HSE06 run on intermetallic Ta₄Nb₄CoRu (Cmmm, orthorhombic) finished: magnetization M = 0.1 Bohr magnetons per atom
GGA-PBEsol run on titanium niobium molybdenum nitride TiNb₂MoN₄ (P3m1, trigonal) finished: near-Fermi-level density of states (DOS, window half-width ≈ 0.2 eV) = 0.437 states/eV per atom, Hill shear modulus = 216.4 GPa, Young's modulus E in the Hill approximation = 532.6 GPa, elastic stiffness c11 = 560.4 GPa, elastic stiffness c12 = 199.8 GPa, elastic stiffness c13 = 171.7 GPa
r²SCAN run on CoNiGe4 (R-3m), at 7.5 GPa finished: mean atomic volume = 14 Å³ per atom
GGA-PBEsol run on intermetallic TaNi₆Sn (P4/mmm, tetragonal), (110) plane strained biaxially by +2% finished: near-Fermi-level density of states (DOS, window half-width ≈ 0.2 eV) = 0.610 states/eV per atom, E(ε) − E(0) = 11.71 meV atom⁻¹, mean in-plane stress (negative in compression) = 7.405 GPa
GFN1-xTB (tight binding) run on In₃BP₄ (P4̄m2, tetragonal) (remark: without LO-TO splitting) finished: highest phonon wavenumber at q = 0 (without LO–TO splitting) = 557 cm-1
MS-PBEl run on V3Cu2 (I4/mmm), at 4 GPa finished: near-Fermi-level density of states (DOS, window half-width ≈ 0.2 eV) = 0.702 states/eV per atom
HSE06 run on intermetallic ZrTiTa₄Mo₆ (C2/m, monoclinic), at p = 7.5 GPa finished: near-Fermi-level density of states (DOS, window half-width ≈ 0.4 eV) = 0.827 states/eV per atom
HSE06 run on Ga5P4As (Imm2), on the lattice of Al5P4As finished: calculated direct gap E_g,dir = 2.301 eV; vs experiment: GaP0.8As0.2 (alloy, F-43m): smallest direct gap 2.44 eV (polycrystal, 1e+17 carriers per cm³, 300 K, electroreflectance)